Computed values

r²SCAN+rVV10 run on F-covered amorphous HfO2 (6.7 F atoms/nm²), top Hf atom (originally bonded to 5 F and 1 O) carrying 2 OCH3 (the surface has 2 F fewer), 1.19 nm² cell (remark: one patch of a glass that a learned potential made; the surface is metastable, as it has a lower form) finished: Bader charge of the Hf atom = 2.78 e, total Bader charge of the ligands = -1.31 e, outward displacement of the Hf atom = 0.04 Å, length of the Hf atom's shortest bond to the surface = 1.98 Å, number of the Hf atom's remaining bonds to the surface = 3